| Compound | Case | Functional | Remark | Quadrupole coupling eQVzz/h of ¹⁷O [MHz] |
|---|---|---|---|---|
| monoclinic hafnium oxide | (Nb_{Hf}–Sr_{Hf}) defect complex, charge -2, spin 1/2, about C1 symmetry, nucleus: O with 1 Hf at 1.98 Å, 1 Nb at 1.99 Å and 1 Sr at 2.43 Å, 1.99 Å from the atom with the most spin | PBEsol on HSE06 geometries | the sign means little, as η is near 1 | 1.71 |